| Compound | System | Functional | Remark | Nearest-neighbor distance of Pb [Å] |
|---|---|---|---|---|
| Pb_i in amorphous Si₃N₄ | charge 0, mean over cells' lowest sites | r²SCAN | this method missed its lab check; a learned potential made the glass; the guest binds to a flaw of the glass in some cells | 2.37 |
| Pb_i in amorphous Al₂O₃ | charge 0, mean over cells' lowest sites | r²SCAN | this method missed its lab check; a learned potential made the glass; charge or spin leaves the guest in some cells | 2.37 |